Calculated properties

1. copper at a Σ7 (321)[1̄11] symmetrical tilt grain boundary in body-centered cubic molybdenum, taking the place of molybdenum atoms, 1.08 solute atoms per square nanometre: DFT-r2SCAN min. Cu-Mo interatomic distance, d_min 2.50 Å, Bader charge on the copper solute -0.56 e, expansion normal to the boundary relative to the clean boundary -0.06 Å
2. gaseous SeBr3⁻, anion of: selenium tribromide: ωB97M-V//ωB97X-D3(BJ) ground-state multiplicity 1
3. monoclinic HfO2 [P21/c], Sn on Hf's site next to interstitial N, charge -1, on the O site with 3 Hf at 2.04 to 2.14 Å, atom: O with 2 Hf at 2.01 to 2.06 Å and 1 Sn at 2.19 Å, 2.2 Å from the defect: HSE06 ΔSCF on r2SCAN geometries (remark: such values missed their lab check) O 1s binding energy shift with respect to the corresponding site in the pristine bulk -0.41 eV, O 1s XPS chemical shift vs. the mean of all oxygen sites in the defect-free crystal -0.67 eV
4. one Sn atom on free-standing monolayer GaS with one S vacancy in the upper face: rev-vdW-DF2 on r2SCAN+rVV10 geometries (remark: not checked against measurements; from below, a trap on the path costs more to leave; assumes that the spin changes freely) E_a for penetration of the sheet from above, from the landing site 2.35 eV, activation energy for passing through the sheet from below, starting from the landing site 1.23 eV
5. AlN(10-10), with one NH2 on each top Al and one H on each top N, band of the antisymmetric N-H stretch of weakly hydrogen-bonded NH2 bonded to Al (3 modes per cell) at the reacting site before the step N-H* + Hf(NEtMe)4 → N-Hf(NEtMe)3* + HNEtMe, 0.9 nm² cell: r2SCAN+rVV10 mean harmonic wavenumber weighted by IR intensity 3555 1/cm, harmonic frequency ω of the deuterated analog (D for H) 2613 1/cm
6. Ag atom at the [12̄10]-axis symmetric tilt grain boundary on the (101̄2) plane of hcp Ru, solute coverage of one atom per 0.69 nm²: DFT-PBEsol (remark: only its sign in r2SCAN was checked against measurements) effect of solute on work of separation, per solute atom, Rice-Wang (positive = cohesion-enhancing, negative = embrittling), without solute rearrangement to other surface sites -0.42 eV
7. a-Al₂O₃ slab with 7.2 surface OH per nm², H2 adsorbed on a full inhibitor layer of hexamethyldisilazane (bound by SiMe3(NHSiMe3) + H* → SiC3H9* + SiC3H11N; 2.7 per nm²), 1.11 nm² periodic slab, gas held at 10 Pa: transition-state theory on ωB97M-V//r2SCAN+rVV10 (remark: r2SCAN+rVV10 missed its lab check on layers' densities and losses; one patch of a glass that a learned potential made; the slab has a lower form) log10 of the fractional coverage of physisorbed or chemisorbed intact molecules in equilibrium with the gas at 250 °C, not counting reactions -8.0
8. amorphous InGaZnO_x (In/Ga/Zn molar ratio 3/2/1), O atom (bonded to 1 In, 2 Ga and 1 Zn at 1.88 to 2.42 Å), pristine, quenched model 1: r2SCAN with semicore states (remark: such values missed their lab check; a learned potential made the glass) ¹⁷O C_Q 4.62 MHz
9. isolated He⁰–N⁰ atom pair, zero of energy at infinitely separated atoms, lowest electronic state obtained: scalar-relativistic MP2 (remark: not checked against measurements) interatomic potential at 0.6 Å 21.76 eV, interatomic potential at 0.7 Å 12.40 eV, interatomic potential at 0.8 Å 7.956 eV, interatomic potential at 0.9 Å 5.848 eV, interatomic potential at 1 Å 4.825 eV, interatomic potential at 1.1 Å 4.289 eV
10. HCN(ads) → CH(ads) + N(ads) on Rh(111) at a CN precoverage of 2.0 nm⁻², slab cell with a surface area of 1.01 nm²: optB88-vdW//rev-vdW-DF2 (remark: the same calculation in rev-vdW-DF2 missed its lab check on clean surfaces' barriers; any barrier to entering the layer is left out) transition-state level on the energy profile, with the gas-phase reactant as zero -0.43 eV
11. clean W(110) surface, MoOF4 adsorbed on a full inhibitor layer of aniline (bound by aniline → C6H6N* + ½ H2; 2.0 per nm²), in-plane cell area 1.48 nm²: r2SCAN+rVV10 shortest fluorine–tungsten distance, from the molecule to the surface 2.08 Å, shortest oxygen–tungsten distance, from the molecule to the surface 2.06 Å, shortest molybdenum–tungsten distance, from the molecule to the surface 2.56 Å, z(Mo, precursor) − z(top heavy atom, undisturbed layer) -0.2 Å, sum of the Bader net atomic charges over the adsorbed molecule -2.04 e
12. substitutional W at an inner N site in a freestanding WSi₂N₄ monolayer: DFT-HSE06 stable defect charge q (E_F = midgap) 0.00 e, most positive stable charge state 1 e, q_min (stable charge states) -1 e
13. Al [Fm-3m], cleavage through a sheet of interstitial H in the (111) plane, 4.84 H per nm² or 1 per 3 primitive cells of the plane, neutral cell, cut between atomic planes 2.30 Å apart, with H in the crystal before cleaving: DFT-r2SCAN net Bader charge of hydrogen -1.20 e, closest H-Al contact 1.837 Å, length increase ΔL perpendicular to the sheet 0.07 Å
14. gas-phase reaction TiCl3(NMe2) → TiCl2(NMe2) + Cl: a collision-limit estimate on PBE0-D3(BJ) (remark: not checked against measurements) common logarithm of an upper bound on the high-pressure-limit rate constant in s⁻¹ at 200 °C -26.8, common logarithm of an upper bound on the high-pressure-limit rate constant in s⁻¹ at 300 °C -19.2, common logarithm of an upper bound on the high-pressure-limit rate constant in s⁻¹ at 400 °C -13.9
15. monoclinic InGaZnO₄ [P2/m, monoclinic], nearest-neighbor Hᵢ–Oᵢ pair, no cation disorder, net spin moment 1 μB in charge state +2 and 0 μB in charge state +1, charge state +1 being a metastable configuration: HISS (remark: the pair isn't bound at some charges; one vibration describes it poorly; such barriers missed their lab check, and real ones can be far lower) ΔE_b for electron capture, q = +2 (classical, from potential energy curves along the configuration coordinate) 0.64 eV, non-radiative electron-capture barrier by Marcus theory, starting from charge state +2 0.31 eV, classical activation energy for hole capture at charge +1, from the CC diagram 0.12 eV, E_b (Marcus), hole capture, q = +1 0.06 eV
16. scission of CH₂N* into HCN* and H* on γ-TiAl(110) terminated by Al: RPBE//rev-vdW-DF2 forward barrier E_a,fwd, referenced to the adsorbed reactant 0.76 eV